{"compound": "Bi2STeCl2", "space_group": "P3m1, No. 156", "system": "uniaxial [0001] strain of +1%", "method": "r²SCAN+D3(BJ)-ATM", "calculated VBM–CBM gap [eV]": 1.28}